Formula & System & Theory & Kinetic energy of the W along the normal (at 166.67 fs) [eV] & Kinetic energy of the W along the normal (at 216.58 fs) [eV] & Kinetic energy of the W along the normal (at 272.83 fs) [eV] \\
\hline
initially adsorbate-free W(110) slab with H added at an areal density of 7.1 nm⁻² & recoil ejection of W from the surface, 0 K, 0.85 nm² cell, one trajectory: W kicked outward along the normal with 11.34 eV, 10 W-W and 3 W-H bonds to the surface, 1.07 Å below the topmost atom & r2SCAN molecular dynamics & 1.19 & 0.83 & 0.67 \\